Simulation summary

- Sb for Ge in plane 4 (site 6, with 2 Ge and 2 Si as neighbours) at a contact of amorphous Ti0.50(Si,Ge)0.50 on Si0.5Ge0.5, wide sample 6: a tunnelling model on r2SCAN (VASP, relaxed) log10 of the specific contact resistivity in Ω·cm² -9.27
- substitutional In on Si site 6 of plane 4, with 4 Si nearest neighbors, in wide sample 8 of an amorphous Ti0.50Si0.50 contact to Si: a tunnelling model on HSE06 (VASP, unrelaxed) log10 of the specific contact resistivity in Ω·cm² -9.00